At the r2SCAN+rVV10 level, CsLuF4 (Cmcm) shows a magnetic moment of 0.00 μB per atom.
At the r²SCAN level, BiSbO3 (P41) shows a ΔHf of -1.34 eV atom⁻¹.
At the HSE06 level, CsBiO2 (C2/c) shows a computed min. direct gap of 3.44 eV, a crystallographic density Dx of 6.13 g/cm³ and an energy relative to the most stable decomposition products of -21 meV atom⁻¹.
According to r²SCAN, Mo5Ni3P4 (Pm) (remark: the magnetic order is undecided) has a magnetic moment of 0.00 μB per atom.
According to HSE06, BeCN2 (I-4m2) has a computed min. direct gap of 5.39 eV.
At the r2SCAN+rVV10 level, CsRbSe (P4/nmm) shows a ΔHf of -1.27 eV atom⁻¹.
At the r2SCAN+rVV10, averaged at 300 K level, AcCrS3 (Imma) shows a ⟨mh*⟩ of 0.45 mₑ.
At the Boltzmann equation in PET-MAD, on a structure that the potential relaxed and DFT didn't level, PdAu2O4 (I41/a) (temperature: 300) shows a MLIP-BTE fraction of phonon thermal conductivity arising from intermode tunneling at 300 K of 1 %, a τ_4ph⁻¹/τ_tot⁻¹ for heat-carrying phonons at T = 300 K (machine-learned potential, Boltzmann equation) of 4 % and a phonon MFP at 50% of cumulative κL at 300 K from the Boltzmann transport equation with an MLIP of 87.4 nm.
At the r2SCAN+rVV10 level, Na2TlAlTe4 (I-42m) shows a ΔHf of -0.66 eV atom⁻¹.
According to r²SCAN, Zn2B2O5 (P-1) has a ΔHf of -2.16 eV atom⁻¹.
At the PBEsol level, BaHoCo2O6 (R3) (remark: 4f moments left out) shows a magnetic moment of 0.38 μB per atom.
At the HSE06 level, Tl2Se3(PF6)2 (P1) shows a V/N of 20.9 Å^3/atom.
According to an independent-particle absorption spectrum (r2SCAN, shifted to HSE06's gap), Sr2ZrTiO6 (P4/mmm) has an optical anisotropy Δn (589 nm) of 0.013, a refractive index at a wavelength of 589 nm of 2.14 and a computed blueshift of the optical absorption onset from the electronic band gap of 0.63 eV.
According to r²SCAN, TiBi2 (Fddd) has a magnetic moment of 0.00 μB per atom.
At the r2SCAN+rVV10 with independent particles and HSE06's gap, at long wavelengths level, In2SnI4 (Cmmm) shows an IPA birefringence Δn(0) in the static limit of 0.029 and a n(0) (IPA) of 2.55.
At the r2SCAN+rVV10 level, ThBeSi (I41md) shows a ΔHf of -0.66 eV atom⁻¹.
According to at 0 K, r2SCAN+rVV10, AgAlGeSe4 (I-4) has a max. clamped EO coefficient rij of 5.22 pm/V, a maximum clamped electro-optic figure of merit n³r of 99.3 pm/V and a n³r^S/ε in the optimum orientation (ε ∥ applied field) of 10.62 pm/V.
According to r2SCAN+D4, IrTe6Br3 (R-3c) has a splitting between the spin-up and spin-down valence band maxima of 0.00 eV.
According to r2SCAN, of the electrons alone, at long wavelengths, Cs2K8U5O20 (C2/m) has a birefringence δ of 0.228 and a RI of 1.913.
At the r2SCANh level, Na2RuONCl5 (Pmn21) shows a computed Eg of 3.18 eV.
At the r2SCAN+rVV10 level, La2Ge2Br (I41/amd) shows a ΔHf of -1.28 eV atom⁻¹.
According to LDA, LaGaAl (P-6m2) has a ΔHf of -0.59 eV atom⁻¹.
According to PBE, Os2Rh (Cmcm) has a ΔHf of 0.00 eV atom⁻¹.
According to PBEsol, RbSi2P3 (P-4m2) has a crystallographic density Dx of 3.00 g/cm³ and a total DOS at the Fermi energy of 0.20 per eV per atom.